Task: estimate the r²SCAN result for Zr2SnSiTe2 [P-4m2].
Answer: field gradient Vzz (Zr) -3.25 ×10²¹ V/m², field gradient's asymmetry (Zr) 0.25, quadrupole coupling size (Zr) 13.8 MHz, highest NQR line (Zr) 4.10 MHz, field gradient Vzz (Sn) -22.6 ×10²¹ V/m² and field gradient's asymmetry (Sn) 0.00

Q: What does r²SCAN give for ordered V2Ga0.5Al0.5 [P4/mmm]?
A: The field gradient Vzz (Ga) is -6.11 ×10²¹ V/m², the field gradient's asymmetry (Ga) is 0.00, the quadrupole coupling size (Ga) is 25.3 MHz, the highest NQR line (Ga) is 12.6 MHz, the field gradient Vzz (Al) is -1.86 ×10²¹ V/m² and the field gradient's asymmetry (Al) is 0.00.

Task: estimate the r²SCAN result for Nb8Ru [I4/mmm].
Answer: field gradient Vzz (Ru) 6.96 ×10²¹ V/m², field gradient's asymmetry (Ru) 0.00, quadrupole coupling size (Ru) 77.5 MHz and highest NQR line (Ru) 23.2 MHz

Task: estimate the r2SCAN+U result for FeGaSbO6 [C2/c].
Answer: field gradient Vzz (Fe) 9.08 ×10²¹ V/m², field gradient's asymmetry (Fe) 0.25, field gradient Vzz (Ga) -4.14 ×10²¹ V/m², field gradient's asymmetry (Ga) 0.52, quadrupole coupling size (Ga) 17.1 MHz and highest NQR line (Ga) 8.94 MHz

Task: estimate the r²SCAN result for Sr8PdPt2 [C2/m].
Answer: field gradient Vzz (Pd) -4.08 ×10²¹ V/m², field gradient's asymmetry (Pd) 0.13, quadrupole coupling size (Pd) 65.1 MHz and highest NQR line (Pd) 19.5 MHz

Task: estimate the r2SCAN+rVV10 result for Tl2YUSe4 [P2/m].
Answer: field gradient Vzz (Y) 0.89 ×10²¹ V/m² and field gradient's asymmetry (Y) 0.20

Q: What does r²SCAN give for PdAgAu4 [C2/m]?
A: The field gradient Vzz (Ag) is -1.46 ×10²¹ V/m² and the field gradient's asymmetry (Ag) is 0.34.

Task: estimate the r²SCAN result for Mg2Al3B10 [P6/mmm].
Answer: field gradient Vzz (Mg) -0.18 ×10²¹ V/m², field gradient's asymmetry (Mg) 0.00, quadrupole coupling size (Mg) 0.879 MHz and highest NQR line (Mg) 0.264 MHz

Task: estimate the r2SCAN+rVV10 result for Rb2Tl2SnCl6 [C2/m].
Answer: field gradient Vzz (Sn) 0.67 ×10²¹ V/m² and field gradient's asymmetry (Sn) 0.94

Task: estimate the r2SCAN+rVV10 result for HfGeSe4 [Cmc21].
Answer: field gradient Vzz (Hf) -6.58 ×10²¹ V/m², field gradient's asymmetry (Hf) 0.36, quadrupole coupling size (Hf) 536 MHz, highest NQR line (Hf) 113 MHz, field gradient Vzz (Ge) -13.8 ×10²¹ V/m² and field gradient's asymmetry (Ge) 0.14

Q: What does r²SCAN give for Ba7Rh2Ag2 [P-1]?
A: The field gradient Vzz (Rh) is -2.96 ×10²¹ V/m², the field gradient's asymmetry (Rh) is 0.47, the field gradient Vzz (Ag) is -6.44 ×10²¹ V/m² and the field gradient's asymmetry (Ag) is 0.98.

Q: What does r²SCAN give for barium carbonate [C2/m]?
A: The field gradient Vzz (C) is 3.05 ×10²¹ V/m² and the field gradient's asymmetry (C) is 0.08.